[LAK on r2SCAN geometries] amorphous In-Ga-Zn oxide (In:Ga:Zn = 3:1:1), In atom (neighbours O at 2.06, 2.09, 2.10, 2.12 and 2.18 Å; nearest metal In at 3.19 Å; 2.17 Å from the defect) at an O vacancy with one H 2.9 Å away (charge 0; as H on metal; the missing O was bonded to 2 In, 1 Ga and 1 Zn; the metals nearest to the vacant site are Ga at 1.6 Å, In at 2.2 Å, In at 2.3 Å, Zn at 2.4 Å and Ga at 3.2 Å) (remark: not checked against measurements; a learned potential made the glass; the structure isn't a minimum in HSE06; it may ionize in a larger cell; the isotropic part lacks core polarization; this form is never the stable one in HSE06): A_iso(¹¹⁵In) = 36.4 MHz, ¹¹⁵In hyperfine interaction along the principal axis of weakest coupling = 29.3 MHz, ¹¹⁵In hyperfine coupling tensor principal component (intermediate in magnitude) = 31.8 MHz, principal ¹¹⁵In hyperfine coupling constant of greatest magnitude = 48.2 MHz
[ωB97M-V/SMD//B3LYP-D4] the intermediate in the aqueous cleavage of the Si-Cl bond of Si(SiH3)3-Cl (a cluster model of silicon after a halogen's etch) by water, 4 further explicit waters, in pure water, associative path; at this point: adduct: Wiberg bond index (WBI) for the Si-Cl bond to the departing group = 0.29, IAO-derived charge of the silicon center = 0.35 e, leaving-chlorine IAO charge = -0.68 e, Wiberg bond order (WBO) of the new silicon–oxygen bond = 0.46
[r2SCAN on HSE06 geometries] α-alumina, Si_Al-N_O complex, charge -1, spin 1/2, about C1 symmetry, nucleus: O with 3 Al at 1.79 to 1.91 Å, 2.37 Å from the atom with the most spin (remark: this charge is never the stable one): C_Q(¹⁷O) = 2.57 MHz, local spin population from Voronoi analysis = 0.072 electrons
[PBEsol on r2SCAN+rVV10 geometries] a free-standing (-111) film of 6 cation layers cut from monoclinic (P21/c) ZrO2, bare, doped with 2 Sm for Zr and 1 O vacancy per 44 Å² cell, dopants in the outermost cation layer (remark: the same calculation in r2SCAN+rVV10 missed its lab check): Sm segregation energy relative to the central layer of the film, negative for favorable segregation = -1.090 eV per Sm
[DD-r2SCAN] HfZrO4 (Pc), Mg on Hf's site next to Si on Hf's site, an ordered alloy, in its lowest form at each charge (remark: not checked against measurements): minimum eigenvalue of the elastic dipole tensor P(q = -2), electron chemical potential at the VBM (positive for a defect that expands the host) = 5.0 eV, P_2 (principal elastic dipole components ordered P_1 ≤ P_2 ≤ P_3, positive = expansive), q = -2, E_F = E_VBM = 8.4 eV, largest eigenvalue of the defect force-dipole tensor at charge -2, with the Fermi level at the valence band edge (positive when the defect expands the lattice) = 17.6 eV
[r²SCAN] zircon-type hafnium silicate, Na_Si center (remark: the spin is unsure): number of unpaired electrons (q = +3) = 0.0, number of unpaired electrons (q = +2) = 1, number of unpaired electrons (q = 0) = 1, number of unpaired electrons (q = -2) = 1, number of unpaired electrons (q = -3) = 0.0, m_loc(Na), q = +2, PAW-sphere projection = 0.00 μB
[LDA] Y-doped tetragonal (P42/nmc) ZrO2 with Y on 12.5% of cation sites and compensating vacancies on 3.12% of O sites, coherent with the (001) plane of the polar phase at 0% biaxial strain, in its own most stable orientation, one SQS supercell (Zr28Y4O62) (remark: the same calculation in r2SCAN+rVV10 missed its lab check; a more distorted form of the stress-free polar phase is lower; the tetragonal cell is distorted, and is tetragonal only on average): energy relative to the polar orthorhombic Pca2_1 film = -42.6 meV per formula unit
[r2SCAN ΔSCF on r2SCAN+rVV10 geometries] NH2- and NH-covered beta-phase Si3N4(0001) (6.0 and 6.0 per nm², respectively), O atom (in a molecule with no bond to the surface; bonded to C and Hf; O-C 1.42 Å, O-Hf 1.91 Å) of intact adsorbed Hf(OtBu)4, coverage = 0.67/nm2 (remark: not checked against measurements): core-level O 1s binding-energy shift (relative to O bonded to C and Hf in gaseous Hf(OtBu)4) = -0.10 eV, initial-state part of the O 1s shift (relative to O bonded to C and Hf in gaseous Hf(OtBu)4) = 0.57 eV, final-state (screening) part of the O 1s shift (relative to O bonded to C and Hf in gaseous Hf(OtBu)4) = -0.67 eV
[HSE06] monoclinic hafnium oxide, Nb_Hf-Lu_Hf complex, most stable geometry for each charge state (remark: the supercell may bias an open shell's anisotropy; not checked against measurements): rate of change of the formation energy with equibiaxial tensile strain in (001), charge -1, Fermi level at the top of the valence band = -93 meV/%, linear coefficient of E_f(ε) for uniaxial stress in the [100] direction, ε > 0 in tension, charge state -1, ε_F at the VBM = -61 meV/%
[HSE06 on r2SCAN geometries] anatase TiO2 (I41/amd) with Ta on 6.25% of the Ti sites (1.8×10²¹ cm⁻³), periodic array of neutral dopants, at the undoped r2SCAN lattice, no spin-orbit coupling (remark: not checked against measurements): penetration of the Fermi level into the conduction band = 0.550 eV
[HSE06 on r2SCAN geometries] amorphous In-Zn-O with In:Zn = 1:5, O atom (bonded to 1 In and 2 Zn; 3.64 Å from the defect) at interstitial H (charge -1; as a hydroxyl; nearest metals Zn at 2.4 Å, Zn at 2.5 Å, Zn at 2.7 Å, Zn at 2.8 Å and In at 2.8 Å) (remark: such values missed their lab check; a learned potential made the glass; it may ionize in a larger cell; metals trap two of the electrons, and in HSE06 such forms are almost never as stable as charge +1; includes a lasting rearrangement of the glass; the sign means little, as η is near 1): C_Q(¹⁷O) = -3.42 MHz
[harmonic transition-state theory on rev-vdW-DF2] reaction CH3OH* → CH3* + OH* on Ir(111) precovered with 1.9 hfac per nm², 1.61 nm² cell, hfac: hexafluoroacetylacetonate (remark: this method missed its lab check on clean surfaces' barriers; the layer rearranges into a higher form than its reference, and a lower one may exist): log₁₀(k_−1/s⁻¹), reverse step, per site with θ = 1 for each reacting adsorbate, T = 300 °C = -3.4
[r²SCAN] PbZrO3 (Pbam), Er on Pb's site, on the 4h site with 8 O neighbours at a mean 2.73 Å: shortest Er–O bond length, q = +1 = 2.27 angstrom, magnitude of the Er displacement from its lattice site for defect charge +1 = 0.21 angstrom, shortest Er–O bond length, q = -1 = 2.21 angstrom, magnitude of the Er displacement from its lattice site for defect charge -1 = 0.24 angstrom
[ωB97X-D3(BJ)] product complex of the gas-phase protolysis Rh(MeCp)(chd) + CH3SH → Rh(CH3S)(chd) + MeCpH, singlet; MeCpH: 1-methylcyclopentadiene, chd: 1,3-cyclohexadiene: r(Rh–C) of the scissile bond = 2.14 angstrom, bond order (Mayer) of the Rh–C bond broken on going from reactants to products = 2.07, r(H–S) of the scissile bond = 2.55 angstrom, bond order (Mayer) of the H–S bond broken on going from reactants to products = 0.00, Rh–S distance (bond formed in the reaction) = 2.39 angstrom, Mayer bond order of the Rh–S bond formed in the reaction = 0.82
[LAK on r2SCAN geometries] a-In–Ga–Zn–O with cation ratio In:Ga:Zn = 3:2:1, Zn atom (bonded to 3 O; to 4 O without the defect; 2.54 Å from the defect) at an O vacancy holding one H (charge +1; as H on metal; the missing O was bonded to 1 Ga and 3 Zn; nearest metals Ga at 1.8 Å, Zn at 2.1 Å, Zn at 2.4 Å, Zn at 2.5 Å and In at 3.2 Å) (remark: such values missed their lab check; a learned potential made the glass): electric quadrupole interaction constant C_Q(⁶⁷Zn) = 58.8 MHz
[TASK] arsenic vacancy (V_As) close to the interface of indium-terminated InAs(001) with HfO2, interface 1 (HfO2 on the upper cation-terminated (001) face of InAs), 5.0 Å into InAs, bonded to 4 In (remark: one site in one model; one charge is only metastable; the defect moves or rebonds away from this site; not converged with the cell's size; the same calculation in HSE06 missed its lab check): thermodynamic charge-state transition energy (-1/-3) from the valence band top of InAs = 1.11 eV, thermodynamic charge-state transition energy (-2/-3) from the valence band top of InAs = 1.01 eV
[PBEsol ΔSCF on r2SCAN+rVV10 geometries] clean In0.5Ga0.5As(110) slab, surface Ga atom (bonded to 3 As, and to O of the adsorbate; 0.5 Å below the adsorbate-free surface's top heavy atom) beside intact adsorbed hexafluoroacetylacetone (enol), coverage = 0.69/nm2 (remark: its lab check passed, but had no case like this; the alloy is an ordered stand-in; its calibration, in a metal, may not carry over): E_B(Ga 2p3/2) (adsorbate-free surface E_vac = 0, calibrated to one experimental line) = 1121.44 eV
[rev-vdW-DF2] Al(dmap)(CH3)2 adsorbed on Al/Cu-terminated η2-CuAl(001) (axes b < c < a), dmap: 1-dimethylamino-2-propoxide (remark: this method missed its lab check on binding energies): G_ads (harmonic), 10 Pa, 200 °C = -0.37 eV, G_ads (harmonic), 10 Pa, 300 °C = -0.06 eV, G_ads (harmonic), 10 Pa, 400 °C = 0.25 eV
[r2SCAN ΔSCF on HSE06 geometries] SiO2 layer on the 4H-SiC(11-20) surface, C atom (bonded to 3 Si at 1.77 to 1.78 Å; 2.1 Å from the defect's centre; 2.0 Å into the 4H-SiC from the interface) at a Si vacancy (charge -3; spin moment 1 μB; 3.8 Å into the 4H-SiC from the interface) in a stack (remark: atoms' shifts narrowly missed their lab check; one small model of the interface; the mean of any spin-split line): C 1s CLS vs. the same atom with the defect absent = -3.14 eV
[LAK on r2SCAN geometries] a-InGaZnO4 (low density, 4.75 g/cc), Ga atom (neighbours O at 1.84, 1.87 and 1.88 Å; H at 1.61 Å; nearest metal Zn at 3.18 Å; 1.61 Å from the defect) at an O vacancy holding two H (charge 0; as two H on metals; the missing O was bonded to 2 In, 1 Ga and 1 Zn; nearest metals In at 2.0 Å, Ga at 2.3 Å, Zn at 2.6 Å, In at 2.6 Å and Zn at 3.5 Å) (remark: such values missed their lab check; a learned potential made the glass; includes a lasting rearrangement of the glass): ⁷¹Ga quadrupole coupling constant (C_Q) = 11.0 MHz, asymmetry parameter η of the electric field gradient tensor = 0.66
[r²SCAN] rutile titanium dioxide, Tc_Ti center, M_tot = 2 μ_B at q = +1, M_tot = 3 μ_B at q = 0 (remark: depends on the cell's size; the host also self-traps holes; such energies were too low in their lab check): vertical photoluminescence energy for hole capture at charge 0 = 0.28 eV, vertical absorption energy for exciting a valence band electron to the defect at charge +1 = 1.71 eV
[G0W0@ωB97X-D3(BJ)//ωB97X-D3(BJ)] gaseous Mg(iPr-amd), name: (N,N'-diisopropylacetamidinato)magnesium (remark: not checked against measurements): binding energy of occupied level 7, counted from the highest, with levels of like energy grouped = 12.1 eV, binding energy of occupied level 8, counted from the highest, with levels of like energy grouped = 12.5 eV, binding energy of occupied level 9, counted from the highest, with levels of like energy grouped = 12.8 eV, binding energy of occupied level 10, counted from the highest, with levels of like energy grouped = 13.5 eV, binding energy of occupied level 11, counted from the highest, with levels of like energy grouped = 13.7 eV, binding energy of occupied level 12, counted from the highest, with levels of like energy grouped = 14.0 eV
[TASK on r2SCAN geometries] bulk AlP (F-43m) in which Mg substitutes for 6.25% of the Al (N_Mg = 1.5×10²¹ cm⁻³), neutral dopants arranged periodically, fixed undoped r2SCAN cell, without spin-orbit interaction (remark: the same calculation in HSE06 missed its lab check): calculated bandgap shift upon doping, measured between the host-like band edges = -0.027 eV
[RPBE on r2SCAN geometries] osmium (P6_3/mmc), Rh_Os center (remark: not checked against measurements): E_sol(Rh) vs. bulk Rh = 0.13 eV